DFT results

1. diffusion of the Si self-interstitial along the coincidence interface of Si-terminated CoSi2(111) with Ti(0001), matched at 7:12 surface cells, rotated by 10.9°, Ti strained by -2.2% and -2.2%: PBEsol (remark: the same calculation in r2SCAN missed its lab check; an idealized interface; may depend on the cell's width; metastable, as the host can rebuild around the defect; the defect probably lies lower away from the interface; not relaxed in its magnetic state; the defect's lowest form includes an antisite, and might come apart; the interface was relaxed in a higher electronic state) point-defect segregation energy from bulk CoSi2 (negative if exothermic) -1.22 eV